With HISS, we obtain for PNO2F6 in C2/m (at 2 GPa) a calculated smallest valence-to-conduction band gap at the same k-point of 7.105 eV.